{"formula": "TbIn(PO4)2", "sg": "I-4m2, No. 119", "xc": "DFT (r2SCAN)", "density [g/cm³]": 5.54, "energy above competing phases [meV/atom]": 31}
{"formula": "NaVMoO6", "sg": "P21/m", "xc": "hybrid DFT (HSE06)", "calculated least direct gap [eV]": 4.25}
{"formula": "intermetallic LaPdGa3", "sg": "I4mm, No. 107", "xc": "DFT (r2SCAN)", "formation energy [eV/atom]": -0.8}
{"formula": "KNaRu3As3", "sg": "P4mm", "xc": "DFT-PBEsol", "volume [Å³/atom]": 20}